{"compound": "MoNiAs", "space_group": "No. 189", "system": "Ge dopant on an As site (3-fold site), on 1 of 9 sublattice sites", "method": "LDA", "remark": "doubtful: it includes the strain energy of another functional's geometry", "substitution energy E_sub [eV]": 0.0}
{"compound": "Pd2Au7", "space_group": "No. 162", "system": "In dopant on an Au site (next to 6 Au and 6 Pd), on 1 of 21 sublattice sites", "method": "r2SCAN", "remark": "doubtful", "substitution energy E_sub [eV]": -1.2}